First-principles data

monoclinic HfO2 in P21/c, interstitial O, net spin 0 μB at charge +2 and 1 μB at charge +1
functional: HISS
remark: a lower electronic state was found; the carrier changes its orbital on the way; the host also self-traps holes; such barriers missed their lab check, and real ones can be far lower
classical activation energy for hole capture at charge +1, from the CC diagram: 0.20 eV